With RPBE-D3//r2SCAN+rVV10, we obtain for SF4 on Si(100)-(2×1) with each dimer atom capped by a single Cl (coverage 0.85 per nm², reacted: split into SF2 (unbound) and 2 × F (on Si), 2 S-F bonds opened) (remark: not checked against measurements; other products may be lower) a reactive chemisorption energy, gas-phase reference (negative = exothermic) of -2.04 eV.